TiO2 (P21/m) / r2SCAN / bulk modulus: 71 GPa; vs measured: TiO2 (rutile, P42/mnm): bulk modulus 210.6 GPa (298 K, Reuss value from single-crystal elastic constants)
orthorhombic perovskite ErAlO3 / r2SCAN / volume: 10 Å³/atom
PaCo5H2 (Cmmm) / r2SCAN / density: 9.97 g/cm³ / energy above competing phases: 154 meV/atom / cohesive energy: 4.36 eV/atom / states at Fermi level: 0.48 per eV per atom
Ag2FeS3(1 1 0) surface (Cc), slab: large / r2SCAN / adsorption energy of COOH by r2SCAN: -1.21 eV / adsorption energy of HCOO by r2SCAN: 0.02 eV / adsorption energy of COOH less that of HCOO by r2SCAN: -1.220 eV
Hf4C3O2 (P-3m1) / r2SCAN / calculated band gap: 0.0 eV
ZnSnS2Cl2 (P-3m1) / HSE06 / calculated band gap: 2.5 eV
NbPd3Te (Amm2) / r2SCAN / shear modulus: 32 GPa / Young's modulus: 79 GPa
KY3S5 (Cmcm) / r2SCAN+rVV10 / density: 3.46 g/cm³ / energy above competing phases: 54 meV/atom / cohesive energy: 5.53 eV/atom
Bi3TiF13 (P63/mcm) / r2SCAN / volume: 15 Å³/atom
Ta3Ru (P4/mmm) / r2SCAN / shear modulus: 103 GPa / Young's modulus: 271 GPa
Sc3ZrC3 (I4132) / PBEsol (remark: the magnetic order is undecided) / net moment: 0.1 μB/atom
CrBe31C16 (I-43m), (110) surface / r2SCAN / surface energy: 2.0 J/m2